rhombohedral Bi2Se3 [R-3m], interstitial H, in the growth that favours it most by r2SCAN+rVV10 with HSE06 band edges => defect formation energy at the valence band maximum (q = +1) 0.71 eV, defect formation energy at the valence band maximum (q = 0) 1.53 eV, defect formation energy at the valence band maximum (q = -1) 2.46 eV
BaY2Si2O7F2 [#2], F vacancy defect (Vac(F)), 2i site, fractional coordinates 0.35, 0.48, 0.07, growth regime where this defect forms most readily by r2SCAN with HSE06 band edges (remark: further charges may be stable) => defect formation energy at the valence band maximum (q = +1) -3.79 eV, defect formation energy at the valence band maximum (q = 0) 1.56 eV, defect formation energy at the valence band maximum (q = -1) 7.70 eV
HgIn4P4S [#160], P on the S site (P(S)), at the chemical potential limit most favorable to the defect by r2SCAN+rVV10 with HSE06 band edges => defect formation energy at the valence band maximum (q = +1) 0.81 eV, defect formation energy at the valence band maximum (q = -1) 1.13 eV
hexagonal GaTe, Se substitutional on Te (Se(Te)), at the chemical potential limit most favorable to the defect by r2SCAN+rVV10 with HSE06 band edges => defect formation energy at the valence band maximum (q = 0) 0.10 eV, defect formation energy at the valence band maximum (q = -1) 1.58 eV